crystal; symmetry; case; method; remark; result
TaN; P-6m2, No. 187; brittle cleavage parallel to the (0001) crystallographic plane, structure type: WC, bulk layer spacing at the cut: 1.44 Å, terminations of the two faces: Ta/N; DFT (r2SCAN); r2SCAN probably overstates the clean faces' magnetism; "traction (at a rigid opening of 1.05 Å) 61.3 GPa; traction (at a rigid opening of 1.4 Å) 37.2 GPa; traction (at a rigid opening of 1.9 Å) 16.0 GPa; traction (at a rigid opening of 2.6 Å) 4.87 GPa; traction (at a rigid opening of 3.6 Å) 1.18 GPa"
Ca7Ni4Sn13; P4/m, No. 83; r2SCAN-relaxed structure; r2SCAN + SOC; -; "product ρλ of resistivity and mean free path (constant mean free path, along a) 52.4 ×10⁻¹⁶ Ω m²; product ρλ of resistivity and mean free path (constant mean free path, along c) 16.5 ×10⁻¹⁶ Ω m²; product ρλ of resistivity and mean free path (constant mean free path, from the conductivity's mean over directions) 30.4 ×10⁻¹⁶ Ω m²"
gaseous AlH(NEtMe)⁻; -; singlet, anion of: (ethylmethylamido)hydridoaluminium; ωB97X-D3(BJ); -; "Hirshfeld charge on the Al atom -0.27 e; Hirshfeld charge on the lone H on the central Al -0.26 e; Hirshfeld charge on the ethylmethylamido ligand -0.47 e"
low-k OSG Si-C scission by 2 HF (aqueous, cluster model Si(OH)3-CH3); -; 1 M pre-complexed etchant, +3 explicit H2O, associative route; DLPNO-CCSD(T)/CBS//B3LYP-D4 plus ωB97M-V/SMD solvation; this method missed its lab check; "Gibbs energy of the reactant complex relative to the separated reactants (25 °C) 26.6 kJ/mol; Gibbs energy of the first transition state relative to the separated reactants (Si-F forms, 25 °C) 75.5 kJ/mol; Gibbs energy of the intermediate relative to the separated reactants (adduct, 25 °C) 64.9 kJ/mol; Gibbs energy of the second transition state relative to the separated reactants (Si-C breaks and 2 H transfers, 25 °C) 179.5 kJ/mol; Gibbs energy of the product complex relative to the separated reactants (25 °C) -91.0 kJ/mol"
the aqueous cleavage of the Si-O bond of Si(OH)3-OSn(OH)3 (a cluster model of a silicate of Sn) by HF2⁻; -; 3 further explicit waters, etchant at 1 mol/L, associative path; ωB97M-V/SMD//B3LYP-D4; "this method missed its lab check; includes the metal's uptake of water; the metal may hold too few waters; forms with a further bridge, which can be much lower, were left out"; "electronic energy of the third intermediate relative to the separated reactants (adduct) -120.5 kJ/mol; electronic energy of the fourth transition state relative to the separated reactants (Si-O breaks and H transfer) -102.3 kJ/mol; electronic energy of the product complex relative to the separated reactants -138.0 kJ/mol"
non-crystalline HfO2 with 6.7 surface OH groups per square nanometer; -; reaction OH* + BuCCH → C6H9* + H2O (BuCCH = 1-hexyne), A = 1.19 nm² per cell; HSE06-D3(BJ)//r2SCAN+rVV10; "not checked against measurements; one patch of a glass that a learned potential made"; "reaction energy (from the separated reactants to the adsorbed products) -0.44 eV; reaction energy (from the separated reactants to the separated products) 0.39 eV; desorption energy of the gaseous product 0.83 eV"
EtSH adsorbed on dried amorphous SiO2, with strained, exposed Si and 1.4 free OH per nm²; -; non-dissociative adsorption, θ = 0.69 nm⁻²; r2SCAN+rVV10; "one small patch, and a learned potential made the glass; the surface is metastable, as it has a lower form; at best metastable, as a reacted form is lower in r2SCAN+rVV10"; "net Bader charge on the adsorbate 0.10 e; vacuum level shift on adsorption -0.77 eV"
beta-Ga2O3; C2/m, No. 12; substitutional Fe impurity at the Ga site, octahedral Ga site, charge +2, 3 unpaired electrons, no free-carrier scattering, 1e20 defects/cm³, averaged over directions; HSE06 (partly with r2SCAN force constants) + T-matrix and Boltzmann transport; "the same calculation in r2SCAN missed its lab check on dopants that give free carriers; the defect's scattering is probably a little low; leaves out scattering by the defect's spin or reorientation; the change in the bonds probably reaches beyond the atoms calculated; probably a little high, from the phonon mesh"; "reduction of the lattice thermal conductivity at 300 K 11 %; added thermal resistivity at 300 K 7.7 m K/kW"
gaseous IrH(PF3)3⁻; -; doublet, anion of: hydridotris(trifluorophosphine)iridium; ωB97X-D3(BJ); -; zero-point energy 1.042 eV
polar orthorhombic (Pca21) ZrO2 with Gd on 3.12% of the cation sites and Nb on 3.12% of the cation sites; -; stress-free, one quasi-random Zr30GdNbO64 cell, lowest unconstrained path found for polarization reversal in 32 formula units; HSE06 on r2SCAN+rVV10 geometries; not checked against measurements; switching barrier 30.7 meV per formula unit
model Ru native oxide: disordered RuO2 overlayer on Ru(0001), 3.8 OH per nm²; -; reaction O-H* + SiMe2(NMe2)2 → O-SiMe2(NMe2)* + HNMe2 (SiMe2(NMe2)2 = bis(dimethylamino)dimethylsilane), A = 1.57 nm² per cell; optB88-vdW//r2SCAN+rVV10; "r2SCAN+rVV10 missed its lab check on barriers; a higher saddle may lie on the way; includes a change of the surface's moments; includes a rearrangement of the surface; its electronic state is in doubt; one patch of a glass that a learned potential made"; activation barrier (from the adsorbed state) 0.48 eV
amorphous indium gallium zinc oxide with an atomic ratio of In:Ga:Zn = 5:1:3; -; "O atom (bonded to 2 In and 2 Zn; 2.71 Å from the defect) at an O vacancy holding two H (charge 0; as two H on metals; the missing O was bonded to 3 In and 1 Ga; nearest metals Ga at 1.9 Å, In at 2.3 Å, In at 2.3 Å, In at 2.4 Å and In at 3.5 Å)"; HSE06 on r2SCAN geometries; "such values missed their lab check; a learned potential made the glass"; quadrupole coupling C_Q of ¹⁷O 2.88 MHz